Computed values

Crystal & Symmetry & System & Functional & Remark & Result \\
\hline
wurtzite AlN alloyed with Mg and Zr at 16.7% and 16.7% of the cation sites, respectively & - & film orientation (0001), -3% biaxial strain, Al₃₂Mg₈Zr₈N₄₈ simulation cell, one quasi-random structure & DFT (PBEsol) & not checked against measurements & lattice constant a 3.153 Å; lattice constant c 5.187 Å \\
Si-O bond breaking in silicon oxynitride (modeled by the cluster Si(NH₂)(OH)₂-OSiH₃) by H2O with assistance from H₃PO₄ in aqueous solution & - & 3 extra explicit H2O, [etchant] = 1 M, associative pathway & ωB97M-V/C-PCM//B3LYP-D4 & this method missed its lab check; probably overstates the barrier, as another protonated group would leave first & Gibbs energy barrier at 25 °C (largest rise from the reactants or any minimum reached first, even off the path) 53.8 kJ/mol; log10 of the Eyring rate per bond in s⁻¹ (25 °C, 1 mol/L of etchant) 3.4 \\
MoS₂/CuInP₂Se₆ heterostructure (monolayer on polar monolayer) & - & 2×2 MoS₂ on the Cu-free side of a 1×1 polar layer, the latter strained to match with its dipole pointing away from the interface & HSE06 on r²SCAN+rVV10 geometries & not checked against measurements & valence band offset (MoS2's edge minus the polar layer's) 0.007 eV; valence band edge of MoS2 relative to the vacuum below the polar layer -5.938 eV; conduction band offset (MoS2's edge minus the polar layer's) 0.003 eV; conduction band edge of MoS2 relative to the vacuum below the polar layer -3.799 eV \\
ZrO₂ in the monoclinic P21/c structure with 1.56% O-site vacancies, uncompensated & - & epitaxially constrained to the polar phase's +2% biaxially strained (001) plane, in its own most stable orientation, Zr₃₂O₆₃ cell & r²SCAN+rVV10 & not checked against measurements & shortest edge of the pseudocubic cell 5.155 Å; middle edge of the pseudocubic cell 5.163 Å; longest edge of the pseudocubic cell 5.375 Å \\
amorphous Al2O3 with 7.2 OH per nm² & - & reaction O-H* + Mo(NtBu)2(NMe2)2 → O-Mo(NtBu)2(NMe2)* + HNMe2 (Mo(NtBu)2(NMe2)2 = bis(tert-butylimido)bis(dimethylamido)molybdenum) at a full inhibitor layer of butylphosphonic acid (bound by BuPO3H2 + OH* → PC4H10O3* + H2O; 5.4 per nm²), less one molecule per cell,, 1.11 nm² cell, gas at 10 Pa & transition-state theory on ωB97M-V//r²SCAN+rVV10 & not checked against measurements; crowded by its periodic images; from a constrained structure, not a true saddle; one patch of a glass that a learned potential made; the final products' energy is unknown; the reference layer relaxed to a lower form; the slab has a lower form; with estimated vibrations & log10 of the net rate per site in s⁻¹, ignoring competing reactions (150 °C) -90.3; log10 of the net rate per site in s⁻¹, ignoring competing reactions (250 °C) -74.1; log10 of the net rate per site in s⁻¹, ignoring competing reactions (350 °C) -63.1 \\
bare Mo(110) surface & - & reaction [C2H5O]* + Ru(EtCp)2 → EtCp* + [C2H5O]Ru(EtCp) (Ru(EtCp)2 = bis(ethylcyclopentadienyl)ruthenium) at a full inhibitor layer of ethanol (bound by EtOH → C2H5O* + ½ H2; 5.9 per nm²), A = 1.54 nm², P = 10 Pa & transition-state theory on r²SCAN+rVV10 & not checked against measurements; a structure isn't fully relaxed; an inhibitor lifts off the surface, over an unknown barrier; from a constrained structure, not a true saddle; the final products' energy is unknown; with estimated vibrations & log10 of the net rate per site in s⁻¹, ignoring competing reactions (150 °C) -56.9; log10 of the net rate per site in s⁻¹, ignoring competing reactions (250 °C) -46.3; log10 of the net rate per site in s⁻¹, ignoring competing reactions (350 °C) -39.1 \\
zinc-blende boron monophosphide & F4̄3m & Li interstitial (Liᵢ), charge state +1, free-carrier scattering neglected, defect concentration 1 × 10²⁰ cm⁻³ & PBEsol (partly with r²SCAN force constants) + T-matrix and Boltzmann transport & the same calculation in r2SCAN missed its lab check on dopants that give free carriers & reduction of the lattice thermal conductivity at 300 K 24 %; added thermal resistivity at 300 K 0.63 m K/kW \\
displacement of H₂O from [Ru(C₃H₄N₂)(H₂O)₅]³⁺ by C₃H₄N₂ to form [Ru(C₃H₄N₂)₂(H₂O)₄]³⁺ in aqueous solution & - & ligand, in any protonation state: imidazole & PBE0-D3(BJ)/SMD//B3LYP-D4 with 12 explicit outer waters & the same calculation in ωB97M-V/SMD missed its lab check; the method's mean absolute error on like measurements is 2.2 log units & log10 of the binding constant at 25 °C 9.2 \\